Simulation summary

At the r²SCAN level, V3Nb5Ba2O12 (space group Cmmm) shows a theoretical density of 6.64 g cm⁻³, a decomposition energy (negative if stable) of 16 meV atom⁻¹, an energy of cohesion of 6.49 eV atom⁻¹ and an electronic DOS g(E_F) of 0.21 per eV per atom.

According to r2SCAN+rVV10, CdGeTe2 (space group R3m) has a theoretical density of 5.54 g cm⁻³, a decomposition energy (negative if stable) of 209 meV atom⁻¹ and an energy of cohesion of 2.68 eV atom⁻¹.